wurtzite GaN (space group P63mc), Be on Ga's site next to Mn on Ga's site, charge -1, spin 2, about Cs symmetry, nucleus: Ga with 4 N at 1.93 to 1.95 Å, 3.19 Å from the atom with the most spin, mean of 2 alike; DD-PBE0 on HSE06 geometries (remark: the isotropic part lacks core polarization); isotropic ⁶⁹Ga hyperfine coupling a: 11.5 MHz; axial ⁶⁹Ga hyperfine coupling b (A∥ = a + 2b): 0.78 MHz